Q: What does LDA give for Zr-substituted perovskite PbTiO3 (2 Zr on Ti sites per 8 formula units) (one quasirandom cell at its zero-stress lattice parameters, P4mm space group, pseudocubic axes ordered a ≤ b ≤ c) (remark: not checked against measurements; functionals give different forms of the perovskite cell; includes local shifts around the defects)?
A: The mean Ti polar displacement ⟨u_a⟩ is 0.000 Å, the mean Ti polar displacement ⟨u_b⟩ is 0.000 Å and the mean polar off-centring of titanium along the c axis is 0.340 Å.

Task: estimate the LDA result for (Na, Ta) co-substituted perovskite BaTiO3 (4 Na on Ba sites and 4 Ta on Ti sites per 8 formula units) (Cc structure, single quasi-random supercell, no applied stress, pseudo-cubic axes a, b, c from shortest to longest) (remark: not checked against measurements; includes local shifts around the defects).
Answer: mean Ti polar displacement ⟨u_a⟩ 0.039 Å, mean Ti polar displacement ⟨u_b⟩ 0.075 Å and mean polar off-centring of titanium along the c axis 0.075 Å